DFT results

PET-OMAD-S (machine-learned potential) predicts that the (001) surface of θ-Al2O3 (C2/m) (5.5 Å film) has an E$_{surf}$ of 1.1 J/m2. When Al2O3 (phase not stated) is measured, the mean surface energy is 0.905 J/m² (polycrystal).
DFT-PBEsol gives the (100) surface of RuO2 (P42/mnm) (11.2 Å film) an E$_{surf}$ of 1.7 J/m2.
PET-OMat-S (machine-learned potential) gives ScCoTeSe (P3m1) a bulk modulus B$_{0}$ of 58 GPa.
rev-vdW-DF2 gives a neutral Zr vacancy (14-fold site) in ω-Zr (P6/mmm) (36-atom cell) a D(E) averaged from about 0.4 eV below to about 0.4 eV above E$_{F}$ of 1.141 states/eV per atom.
MACE-MPA-0+D3(BJ) (machine-learned potential) gives a nanosheet of Ag$_{4}$BrClI$_{2}$ (#107) (1-layer) a cleaving energy of 0.3 J/m2.
DFT-r2SCAN predicts that the (001) surface of WGeSi (Cmcm) (9.3 Å film) has a vacuum work function of 4.4 eV.
MACE-MPA-0+D3(BJ) (machine-learned potential) predicts that In3GaAs4 (Amm2) has a Debye temperature from elastic constants of 221.7 K.
WC predicts that the (110) surface of PtSn4 (Ccce) (5.6 Å film) (remark: doubtful: it includes the strain energy of another functional's geometry) has an E$_{surf}$ of 0.6 J/m2.
PBEsol+D3(BJ) predicts that a nanosheet of Sn$_{3}$SSe$_{5}$ (remark: doubtful) has an ionisation energy of 6.2 eV.
HSE06@PBE gives the (100) surface of BaCdPF (P4/nmm) (8.6 Å film) an ionisation energy of 4.1 eV.
PET-OMat-S (machine-learned potential) predicts that Zn replacing Pt (Zn$_{\mathrm{Pt}}$) (next to 5 Ge, 4 Ni and 1 Si) in Pt$_{2}$Ni$_{2}$SiGe$_{3}$ (#6) (on 1 of 8 sublattice sites) has a substitutional energy of 1.6 eV.
MACE-MPA-0 (machine-learned potential) predicts that Mg$_{8}$SnSi$_{2}$Ge (#139) has an atomic volume of 23 Å^3/atom.
MACE-MPA-0 (machine-learned potential) gives a neutral In vacancy (V$_{\mathrm{In}}$) in Al$_{3}$InSb$_{4}$ (#215) (32-atom cell, μ$_{i}$ = μ$_{i}$(pure element)) a defect formation energy of 1.4 eV.
DFT-PBEsol gives the (100) surface of Hf4PdCd (C2/m) (17.8 Å film) a D(E) averaged from about 0.2 eV below to about 0.2 eV above E$_{F}$ of 1.063 states/eV per atom.
DFT-PBEsol predicts that a neutral Ta vacancy (V$_{\mathrm{Ta}}$) in ZrTaC$_{2}$ (#166) (28-atom cell, μ$_{i}$ = μ$_{i}$(pure element)) has a defect formation energy of 6.9 eV.
DFT-PBE predicts that neutral antisite Sn on the Ca sublattice (Sn$_{\mathrm{Ca}}$) in CaLaSn (#194) (simulation box of 36 atoms) has a D(E) averaged from about 0.4 eV below to about 0.4 eV above E$_{F}$ of 0.731 states/eV per atom.
DFT (LDA) gives Nb$_{2}$W$_{2}$S$_{5}$Te$_{2}$Se (#6) (remark: doubtful: the average over energy may be far from the value at the Fermi level itself, and can even change the other way) a D(E) averaged from about 0.4 eV below to about 0.4 eV above E$_{F}$ of 0.369 states/eV per atom.
DFT-PBEsol predicts that Ni$_{2}$BiAsP$_{2}$ (#4) has an atomic volume of 16 Å^3/atom.
DFT-PBE predicts that a sheet of In2SeTe (remark: doubtful) has an electron affinity χ of 4.3 eV.
DFT-PBEsol predicts that a (11-20) slab of HfSiC$_{2}$ (#186) (6.7 Å slab) has an ionisation energy of 3.9 eV.
mBJ gives Sr$_{4}$MgZnB$_{4}$O$_{12}$ (#12) an electron effective mass of 0.54 m0.
DFT-PBEsol predicts that a (110) slab of α′-CoFe (4.0 Å slab) has a vacuum work function of 4.9 eV.
DFT-r2SCAN gives the (11-20) surface of V2CSi (R-3m) (4.3 Å film) a D(E) averaged from about 0.2 eV below to about 0.2 eV above E$_{F}$ of 0.490 states/eV per atom.
DFT-r2SCAN predicts that GaAl$_{2}$PSb$_{2}$ (#8) has an a-axis lattice constant of 13.89 Å, a unit-cell parameter b of 4.187 Å, a lattice parameter c of 5.920 Å, a ρ of 4.244 g/cm3, an average nearest-neighbor distance ⟨d$_{NN}$⟩ of 2.474 Å and a mean nearest-neighbour (NN) distance of antimony for a coordination number of 4 of 2.648 Å.